First-principles data

| compound | symmetry | functional | remark | mixing enthalpy with respect to Fm-3m HfN and Fm-3m VN [meV/atom] |
|---|---|---|---|---|
| HfN<sub>2</sub>V | P4/mmm | DFT-r2SCAN | doubtful: the cells may be in different spin or electronic states, so their differences needn't come from the stated change | 62.41 |
| HfN<sub>4</sub>V<sub>3</sub> | Pm-3m | SevenNet-l3i5 (machine-learned potential) | doubtful: the cell and its end members may not have kept one structure | 50.24 |
| Hf<sub>3</sub>N<sub>4</sub>V | Pm-3m | RPA@PBEsol | not the ground state; doubtful: it includes the strain energy of another functional's geometry | -2.470 |